Calculated properties

IrCo2NiCu4 (P4/mmm) by PET-OMat-S (machine-learned potential) → bulk modulus 180 GPa